## elementary step Rh(hfac)(CO)2* → Rh(CF3C(O)CC(CF3)O)(CO)2* + H* on O-precovered Rh(211) (5.6 O/nm²), 1.78 nm² cell, hfac: hexafluoroacetylacetonate
RPBE//rev-vdW-DF2 results
remark: the reactant is unbound in this method, so this means little
forward barrier Ea,fwd, referenced to the adsorbed reactant: 2.00 eV

## RuCl2(CO)3* dissociation into RuCl2(CO)2* and CO* on Zn-precovered Ru(0001) (15.7 Zn/nm²), surface cell area 1.02 nm²
optB88-vdW//rev-vdW-DF2 results
remark: the same calculation in rev-vdW-DF2 missed its lab check on clean surfaces' barriers; it may split as it lands
forward barrier Ea,fwd, referenced to the adsorbed reactant: 1.15 eV

## the reaction AlH3(N(CH3)3)* → AlH3* + N(CH3)3* on Mo(110) precovered with 2.3 (Cp) per nm², 1.75 nm² cell
RPBE//rev-vdW-DF2 results
remark: it may split as it lands
forward barrier Ea,fwd, referenced to the adsorbed reactant: 0.70 eV

## reaction SiH(CH3)3* → SiH(CH3)2* + CH3* on Ir(111) precovered with 2.5 Me-amd per nm², 1.61 nm² cell, Me-amd: N,N'-dimethylacetamidinate
optB88-vdW//rev-vdW-DF2 results
remark: the same calculation in rev-vdW-DF2 missed its lab check on clean surfaces' barriers
forward barrier Ea,fwd, referenced to the adsorbed reactant: 2.03 eV
apparent activation energy relative to the gas-phase reactant: 1.24 eV

## reaction NiCp(NO)* → Ni(NO)* + (Cp)* on Ni-terminated δ-Ni2Si(100) (axes b < a < c) precovered with 4.8 I per nm², surface cell area 1.05 nm²
r²SCAN+rVV10//rev-vdW-DF2 results
remark: the same calculation in rev-vdW-DF2 missed its lab check on clean surfaces' barriers; the saddle has no imaginary mode on a rigid slab
forward barrier Ea,fwd, referenced to the adsorbed reactant: 1.00 eV
apparent activation energy relative to the gas-phase reactant: -0.79 eV

## reaction Ti(CH3CH(CH3)O)2* → Ti(CH3CH(CH3)O)* + CH3CH(CH3)O* on Si/Ti-terminated C54-TiSi2(131) (axes a < b < c)
rev-vdW-DF2 results
remark: this method missed its lab check
forward barrier Ea,fwd, referenced to the adsorbed reactant: 1.59 eV

## the reaction Ru(tmm)(CO)3* → Ru(CO)3* + tmm* on Al-terminated RuAl(100) precovered with 5.0 C2H5 per nm², 1.61 nm² cell, tmm: trimethylenemethane
r²SCAN+rVV10//rev-vdW-DF2 results
remark: the same calculation in rev-vdW-DF2 missed its lab check on clean surfaces' barriers; DFT didn't follow the whole path
forward barrier Ea,fwd, referenced to the adsorbed reactant: 1.68 eV
apparent activation energy relative to the gas-phase reactant: 1.26 eV

## adsorbed CHCNH2 → adsorbed CHCNH + adsorbed H on θ-CuAl2(101) with Al/Cu termination
rev-vdW-DF2 results
remark: this method missed its lab check; the surface itself rearranges
forward barrier Ea,fwd, referenced to the adsorbed reactant: 1.36 eV
apparent activation energy relative to the gas-phase reactant: -1.16 eV